Calculated properties

- ordered Ta0.5Nb0.5W (Pmmm): r2SCAN density of states within about 0.4 eV of the Fermi level 0.732 states/eV per atom
- Sn1 V3 (P4/mmm), neutral vanadium antisite on the tin site, 32-atom supercell: PBEsol density of states within about 0.4 eV of the Fermi level 1.005 states/eV per atom
- SmPtSn (P-62m): PBEsol density of states within about 0.4 eV of the Fermi level 2.839 states/eV per atom, spin polarisation near the Fermi level 84.52 %, largest spin moment on one atom 5.504 μB
- Ga2 Hf5 Sb1 (Fmmm): HISS density of states within about 0.4 eV of the Fermi level 0.749 states/eV per atom
- Co1 Ir2 Sc3 Sn3 (P-62m), Sn_Ir^×, 27-atom supercell: r2SCAN+rVV10 (remark: doubtful) density of states within about 0.4 eV of the Fermi level 0.251 states/eV per atom
- Cu7 Ge1 (Fm-3m), V_Cu^× (next to 12 Cu), 32-atom supercell: LDA density of states within about 0.4 eV of the Fermi level 0.284 states/eV per atom
- Al8 Ni1 Y2 (P4/mmm), Al_Y^×, 33-atom supercell: r2SCAN+SOC density of states within about 0.4 eV of the Fermi level 0.317 states/eV per atom
- Ta2ReS5Se (Cm), neutral S interstitial, 36-atom cell: optB88-vdW density of states within about 0.4 eV of the Fermi level 0.292 states/eV per atom
- AuCu2 (P63/mmc), neutral Cu vacancy (12-fold site), 36-atom cell: PBEsol density of states within about 0.4 eV of the Fermi level 0.320 states/eV per atom
- Cu3 Si2 Sr1 (P63/mmc), Ge_Si, 1-in-12 replacement: r2SCAN density of states within about 0.4 eV of the Fermi level 0.362 states/eV per atom
- Y2Cu3Si (Fmmm), neutral Cu vacancy (site 1 of 2), 36-atom cell: r2SCAN density of states within about 0.4 eV of the Fermi level 0.565 states/eV per atom
- Al2 Cr1 Cu1 (P4/mmm), Al_Cr^×, 32-atom supercell: WC density of states within about 0.4 eV of the Fermi level 0.554 states/eV per atom, spin polarisation near the Fermi level -1.95 %, net spin moment of the cell 11.62 μB, largest spin moment on one atom 1.900 μB